| crystal | symmetry | case | method | remark | result |
|---|---|---|---|---|---|
| Ir4 Ru1 W5 | P4/mmm | (1 0 1) surface plane, 10.9 Å film | optB88-vdW | - | density of states within about 0.2 eV of the Fermi level 0.804 states/eV per atom |
| Ba1 Ge2 Pd1 | R-3m | (11-20) surface plane, 12.8 Å film | r2SCAN+SOC | - | density of states within about 0.2 eV of the Fermi level 0.426 states/eV per atom |
| Au3 Ge2 | P-1 | (1 0 0) surface plane, 4.9 Å film | GGA-PBEsol | doubtful | density of states within about 0.2 eV of the Fermi level 0.490 states/eV per atom |
| ordered MgZr0.5Ti0.5 | P4mm | (1 1 0) surface plane, 8.4 Å film | HSE | - | density of states within about 0.2 eV of the Fermi level 0.701 states/eV per atom |
| Ag1 Mg1 Sn1 | I4/mmm | (1 1 0) surface plane, 9.0 Å film | HSE | - | density of states within about 0.2 eV of the Fermi level 0.239 states/eV per atom |
| Hf2 S3 Se3 V1 | Cm | 2D sheet, 2 layers | r2SCAN+D3(BJ) | - | density of states within about 0.2 eV of the Fermi level 0.321 states/eV per atom; spin polarisation near the Fermi level 82.92 %; largest spin moment on one atom 1.273 μB |
| Al1 Rh2 Ta1 | - | film with its surfaces parallel to the (110) planes, about 10 Å thick | r²SCAN | - | density of states within about 0.2 eV of the Fermi level 0.651 states/eV per atom |
| Cu1 Hf1 Sc1 | - | film with its surfaces parallel to the (100) planes, about 8 Å thick, with Au for the outermost Cu | DFT-LDA | - | density of states within about 0.2 eV of the Fermi level 1.290 states/eV per atom; largest spin moment on one atom 0.000 μB |
| ordered Zr0.6Ti0.4N | Immm | (0 1 0) surface plane, 4.4 Å film | HSE12s | doubtful | density of states within about 0.2 eV of the Fermi level 0.413 states/eV per atom |
| Pb1 Yb1 | P4/mmm | (1 0 1) surface plane, 5.5 Å film | HSE | doubtful | density of states within about 0.2 eV of the Fermi level 0.492 states/eV per atom |
| Au2 Ir1 Mg3 | P4/mmm | (1 1 0) surface plane, 11.0 Å film | r2SCAN+SOC | - | density of states within about 0.2 eV of the Fermi level 0.414 states/eV per atom |
| Au2Al | - | (001) film, about 11 Å thick, with Zn for the outermost Au | r²SCAN | - | density of states within about 0.2 eV of the Fermi level 0.384 states/eV per atom |
| In1 Pt1 Zn1 | - | film with its surfaces parallel to the (110) planes, about 11 Å thick, with Ga for the outermost In | r²SCAN | doubtful | density of states within about 0.2 eV of the Fermi level 0.441 states/eV per atom |
| Ag3 Cu7 | P4mm | (1 1 0) surface plane, 7.7 Å film | GGA-PBEsol | doubtful | density of states within about 0.2 eV of the Fermi level 0.329 states/eV per atom |
| BaPdGa | P213 | (001) surface, 10.2 Å film | DFT-LDA | - | density of states within about 0.2 eV of the Fermi level 0.561 states/eV per atom |
| BaZrPd2Sb2 | P-3m1 | - | GGA-PBEsol | - | density of states within about 0.2 eV of the Fermi level 0.510 states/eV per atom; shear modulus (Hill average) 25.51 GPa; Young's modulus (Hill average) 68.75 GPa; elastic constant C11 152.8 GPa; elastic constant C12 77.80 GPa; elastic constant C13 43.56 GPa |
| Ga4 La1 Sc2 | Immm | (1 0 0) surface plane, 10.2 Å film | GGA-PBEsol | - | density of states within about 0.2 eV of the Fermi level 0.916 states/eV per atom |
| Au1 Ca1 Ga1 In1 | C2/m | (1 0 0) surface plane, 10.4 Å film | r²SCAN | doubtful | density of states within about 0.2 eV of the Fermi level 0.364 states/eV per atom |
| fluorite-type PtAl2 | Fm-3m | (311) surface, 14.2 Å film | r2SCAN+SOC | - | density of states within about 0.2 eV of the Fermi level 0.404 states/eV per atom |
| Ba1 Fe2 Si2 | I4/mmm | (1 0 1) surface plane, 3.8 Å film | HSE | - | density of states within about 0.2 eV of the Fermi level 0.339 states/eV per atom; largest spin moment on one atom 2.708 μB |
| Mo1 Nb1 W1 | - | film with its surfaces parallel to the (110) planes, about 8 Å thick ({10-10} on the underlying hexagonal axes), with Co for the outermost W | HSE | - | density of states within about 0.2 eV of the Fermi level 0.584 states/eV per atom |
| ordered AlAs0.5Sb0.5 | Amm2 | (0 1 0) surface plane, 8.1 Å film | N12-SX | - | density of states within about 0.2 eV of the Fermi level 0.309 states/eV per atom |
| C1 Hf1 N4 Zr4 | Imm2 | (0 1 0) surface plane, 6.8 Å film | GGA-PBEsol | doubtful | density of states within about 0.2 eV of the Fermi level 0.223 states/eV per atom |
| Ge2 Hf3 | P4/mbm | (1 0 1) surface plane, 6.5 Å film | GGA-PBEsol | - | density of states within about 0.2 eV of the Fermi level 0.896 states/eV per atom |
| S1 Sb4 Sc5 | I4/mmm | - | HSE | - | density of states within about 0.2 eV of the Fermi level 0.211 states/eV per atom |
| Al2 Rh1 Ta1 | P4/mmm | (1 1 0) surface plane, 16.5 Å film | r²SCAN | - | density of states within about 0.2 eV of the Fermi level 0.427 states/eV per atom |
| Ni1 Se4 V2 | C2/m | (0 1 0) surface plane, 8.3 Å film | GGA-PBEsol | - | density of states within about 0.2 eV of the Fermi level 0.801 states/eV per atom |
| Au2 Pd3 Sn2 | C2/m | (0 0 1) surface plane, 6.5 Å film | r2SCAN+SOC | - | density of states within about 0.2 eV of the Fermi level 0.429 states/eV per atom |
| palladium diselenide | - | film with its surfaces parallel to the (11-20) planes, about 8 Å thick, with Sn for the outermost Pd | GGA-PBEsol | - | density of states within about 0.2 eV of the Fermi level 0.209 states/eV per atom |
| Al1 Mn5 | Cmmm | (1 0 0) surface plane, 3.9 Å film | GGA-PBEsol | doubtful | density of states within about 0.2 eV of the Fermi level 1.112 states/eV per atom; spin polarisation near the Fermi level -0.77 %; largest spin moment on one atom 2.132 μB |
| ZrAgZn2 | Fm-3m | (110) surface, 11.3 Å film | r²SCAN | - | density of states within about 0.2 eV of the Fermi level 0.523 states/eV per atom |
| La2CuAl6Si4 | R-3m | (10-11) surface, 7.2 Å film | WC | - | density of states within about 0.2 eV of the Fermi level 0.360 states/eV per atom |